DFT results

Task: estimate the r²SCAN result for a-Ga-Zn-O (Ga:Zn = 5:1) containing an F_i defect (fluoride site in the -1 state, F bound to 2 Ga (1.96, 2.06 Å), EF at the CB edge, ref. ½F₂) (remark: a learned potential made the glass; not checked against measurements; one site in one model).
Answer: formation energy (charge -1) -3.82 eV

Q: What does r2SCAN+rVV10//rev-vdW-DF2 give for C2H5 adsorbed on Al/Co-terminated CoAl(110) (remark: the same calculation in rev-vdW-DF2 missed its lab check; the slab's lower magnetic state isn't used)?
A: The formation energy (against CH4(g) and H2(g)) is 0.90 eV.

Task: estimate the r2SCAN+rVV10//rev-vdW-DF2 result for SiClF₂ on the mixed cobalt/silicon-terminated CoSi₂ (110) surface (remark: the same calculation in rev-vdW-DF2 missed its lab check).
Answer: formation energy (against HF(g), SiH4(g), HCl(g) and H2(g)) -4.50 eV

Task: estimate the HSE06 result for a substitutional nitrogen impurity (N_O) in an amorphous oxide of Ga and Zn in the atomic ratio 2:1 (at an O site originally bonded to Ga at 1.94 Å, Zn at 1.97 Å, Zn at 1.98 Å, Ga at 2.13 Å, Fermi level at the conduction band minimum, against ½N2 and ½O2) (remark: a learned potential made the glass; not checked against measurements, and a related check on crystals missed; a single hole may be bound too weakly; one site in one model).
Answer: formation energy (charge 0) 4.85 eV

Task: estimate the HSE06 (relaxed in HSE06) result for chlorine substituting for oxygen in amorphous indium gallium zinc oxide (In:Ga:Zn = 1:3:2) (O site, original bond lengths Ga–O 1.79 Å, Zn–O 1.94 and 2.10 Å, In–O 2.41 Å, EF at the CBM, referenced to ½Cl₂ and ½O₂) (remark: a learned potential made the glass; not checked against measurements; one site in one model; the ion has left its site, so it's more like an interstitial near a neutral vacancy).
Answer: formation energy (charge -1) 1.98 eV

Q: What does r2SCAN+rVV10//rev-vdW-DF2 give for RuO adsorbed on the Ru(0001) surface precovered with 7.9 × 10^14 O atoms/cm² (1.02 nm² surface supercell) (remark: the same calculation in rev-vdW-DF2 missed its lab check on clean surfaces)?
A: The formation energy (against Ru(s), H2O(g) and H2(g)) is 2.70 eV and the change in adsorption energy from the clean surface (positive if weaker) is 1.39 eV.

Q: What does DD-PBE0 give for interstitial molecular N₂ in amorphous indium zinc oxide (In:Zn = 1:3) (at a site beside a void where it rests at charge 0 as an N2 molecule, with N bonded to Zn at 2.06 Å, and N bonded to Zn at 2.46 Å, Fermi level at the conduction band minimum, against N2 gas) (remark: a learned potential made the glass; not checked against measurements; without dispersion; one site in one model)?
A: The formation energy (charge 0) is 1.86 eV.

Q: What does rev-vdW-DF2 give for CH₂N(ads) on Si-terminated TiSi₂(111), C54 phase (remark: this method missed its lab check)?
A: The formation energy (against CH4(g), NH3(g) and H2(g)) is 1.15 eV.

Task: estimate the rev-vdW-DF2 result for Al(N(CH3)2)3Cl adsorbed on Al-terminated Al3Ta(110) (remark: this method missed its lab check).
Answer: formation energy (against Al(s), CH4(g), NH3(g), HCl(g) and H2(g)) 0.68 eV

Task: estimate the r2SCAN+rVV10//rev-vdW-DF2 result for SiCl/TaSi₂(10-12) (Si-terminated) (remark: the same calculation in rev-vdW-DF2 missed its lab check).
Answer: formation energy (against SiH4(g), HCl(g) and H2(g)) -1.60 eV

Task: estimate the optB88-vdW//rev-vdW-DF2 result for CH₃N(CH)CH₃ on Ni-terminated δ-Ni₂Si(100), indexed with b < a < c (remark: the same calculation in rev-vdW-DF2 missed its lab check).
Answer: formation energy (against CH4(g), NH3(g) and H2(g)) 2.57 eV

Task: estimate the r²SCAN result for H interstitial near the amorphous HfO₂/amorphous Al₂O₃ interface (host a-HfO₂, depth from interface 2: 2.3 Å, bonded neighbors: 1 O at q = +1, 2 Hf at q = -1, Fermi level: VBM of a-HfO₂, reservoir: H₂ molecules) (remark: one site in one model; the H stays a proton, with its electrons on the stack's own atoms; not checked against measurements).
Answer: formation energy (charge 0) 1.57 eV

Task: estimate the r2SCAN+rVV10//rev-vdW-DF2 result for SiHI on Si-terminated RhSi(011) (MnP prototype, axes b < a < c) (remark: the same calculation in rev-vdW-DF2 missed its lab check).
Answer: formation energy (against SiH4(g), HI(g) and H2(g)) -2.18 eV

Q: What does rev-vdW-DF2 give for CH₃O adsorbed on the Mo(110) surface precovered with 10.7 × 10^14 F atoms/cm² (1.12 nm² surface supercell) (remark: this method missed its lab check on clean surfaces; the layer has a lower arrangement that the search missed)?
A: The formation energy (against CH4(g), H2O(g) and H2(g)) is -0.52 eV and the change in adsorption energy from the clean surface (positive if weaker) is 0.01 eV.

Task: estimate the r2SCAN+rVV10//rev-vdW-DF2 result for CH₃NCH/Al₃Ti(110) (Al-terminated) (remark: the same calculation in rev-vdW-DF2 missed its lab check).
Answer: formation energy (against CH4(g), NH3(g) and H2(g)) 2.43 eV

Q: What does r2SCAN+rVV10//rev-vdW-DF2 give for SiH₃SiH* on ScSi(010) (Sc/Si termination, cell with c < a < b) (remark: the same calculation in rev-vdW-DF2 missed its lab check)?
A: The formation energy (against SiH4(g) and H2(g)) is -1.47 eV.

Q: What does optB88-vdW//rev-vdW-DF2 give for CH₃C(CH)N on the mixed cobalt/silicon-terminated CoSi (100) surface (remark: the same calculation in rev-vdW-DF2 missed its lab check)?
A: The formation energy (against CH4(g), NH3(g) and H2(g)) is 2.82 eV.

Q: What does r²SCAN give for F on O's site in amorphous In-Ga-Zn oxide (In:Ga:Zn = 10:1:1) (at an O site originally bonded to In at 2.09 Å, In at 2.15 Å, In at 2.18 Å, Fermi level at the conduction band minimum, against ½F2 and ½O2) (remark: a learned potential made the glass; not checked against measurements; one site in one model)?
A: The formation energy (charge +1) is -1.52 eV.

Task: estimate the HISS result for F on O's site in amorphous InGaZnO4 of low density (4.75 g/cm³) (at an O site originally bonded to Ga at 1.86 Å, Zn at 1.96 Å, Zn at 2.00 Å, Zn at 2.07 Å, Fermi level at the conduction band minimum, against ½F2 and ½O2) (remark: a learned potential made the glass; not checked against measurements; one site in one model).
Answer: formation energy (charge +1) 0.08 eV and formation energy (charge -1) 0.53 eV

Task: estimate the HSE06 result for an O vacancy near an interface of the Hf₀.₅Zr₀.₅O₂/SiO₂/Si(001) stack (1.8 Å into the amorphous Hf0.5Zr0.5O2 from interface 3, the second interface of SiO2 with Hf0.5Zr0.5O2, at a site bonded to 1 Hf + 1 Si, Fermi level at the VBM of Si, against O2 molecules) (remark: one site in one model; not converged with the cell's size; not checked against measurements).
Answer: formation energy (charge +1) 7.15 eV

Task: estimate the optB88-vdW//rev-vdW-DF2 result for CH₃C(O)CC(CH₃)O/RuAl(100) (Al-terminated) (remark: the same calculation in rev-vdW-DF2 missed its lab check).
Answer: formation energy (against CH4(g), H2O(g) and H2(g)) 2.69 eV

Task: estimate the HSE06 (relaxed in HSE06) result for one added water molecule (whole or as two hydroxyls) in amorphous Ga2O3 (at a site beside a void where it rests at charge 0 as two hydroxyls, with O bonded to Ga at 1.88 Å, Ga at 1.95 Å, and O bonded to Ga at 1.99 Å, Ga at 2.03 Å, Fermi level at the conduction band minimum, against water vapour) (remark: a learned potential made the glass; not checked against measurements, and a related check on crystals missed; without dispersion; one site in one model; includes a lasting rearrangement of the glass).
Answer: formation energy (charge 0) -0.64 eV

Task: estimate the optB88-vdW//rev-vdW-DF2 result for adsorbed CHCHCHCHCO on Co(0001) (remark: the same calculation in rev-vdW-DF2 missed its lab check).
Answer: formation energy (against CH4(g), H2O(g) and H2(g)) 5.27 eV

Q: What does r²SCAN give for H interstitial near the amorphous HfO₂/amorphous In₃GaZn₂O₈ interface (depth 0.6 Å in a-HfO₂ from interface 1, 1 O bonds at charge +1, 2 Hf + 1 Zn bonds at charge -1, Fermi level at the a-In₃GaZn₂O₈ valence-band maximum, referenced to H₂ molecules) (remark: one site in one model; not checked against measurements)?
A: The formation energy (charge +1) is -1.60 eV, the formation energy (charge 0) is 2.25 eV and the formation energy (charge -1) is 2.84 eV.

Q: What does DD-PBE0 give for nitrogen substituting for oxygen in amorphous indium gallium zinc oxide (In:Ga:Zn = 3:1:2) (O position with first-shell In at 2.07, 2.13, 2.15 Å in the undefected host, EF at the CB minimum, (1/2)N₂ and (1/2)O₂ as energy references) (remark: a learned potential made the glass; not checked against measurements, and a related check on crystals missed; one site in one model)?
A: The formation energy (charge -1) is 4.66 eV.

Task: estimate the rev-vdW-DF2 result for SiClI₂/NbSi₂(10-12) (Si-terminated) (remark: this method missed its lab check).
Answer: formation energy (against HCl(g), SiH4(g), HI(g) and H2(g)) -3.55 eV

Task: estimate the HSE06 result for O-vacancy defect near the interface of an amorphous Al₂O₃ film on amorphous InGa₃Zn₂O₈ (interface 2, depth 1.9 Å into a-Al₂O₃, first shell of 2 Al, Fermi energy at the a-InGa₃Zn₂O₈ VBM, molecular O₂ as reference) (remark: one site in one model; not checked against measurements).
Answer: formation energy (charge +1) 2.49 eV

Q: What does optB88-vdW//rev-vdW-DF2 give for SiBrCH₃ adsorbed on Si-terminated t-WSi₂(112) (remark: the same calculation in rev-vdW-DF2 missed its lab check)?
A: The formation energy (against CH4(g), SiH4(g), HBr(g) and H2(g)) is -1.48 eV.

Task: estimate the optB88-vdW//rev-vdW-DF2 result for P(CH₃)₂ adsorbed on Al-terminated theta-CuAl₂(001) (remark: the same calculation in rev-vdW-DF2 missed its lab check).
Answer: formation energy (against CH4(g), PH3(g) and H2(g)) -0.26 eV

Task: estimate the rev-vdW-DF2 result for Mo(NH)Cl₄ on Mo/N-terminated β-Mo₂N(001) (remark: this method missed its lab check; some starts fell apart, so it may be short-lived).
Answer: formation energy (against Mo(s), HCl(g), NH3(g) and H2(g)) -6.72 eV

Q: What does r2SCAN+rVV10//rev-vdW-DF2 give for adsorbed CH₂C(O)CC(CH)O on Ir(211) (remark: the same calculation in rev-vdW-DF2 missed its lab check)?
A: The formation energy (against CH4(g), H2O(g) and H2(g)) is 5.44 eV.

Q: What does RPBE//rev-vdW-DF2 give for Rh(cod)Cp adsorbed on Rh(111) precovered with 3.8 NH per nm² (1.57 nm² cell, cod: 1,5-cyclooctadiene) (remark: the same calculation in rev-vdW-DF2 missed its lab check on clean surfaces)?
A: The formation energy (against Rh(cod)Cp(g)) is 0.29 eV.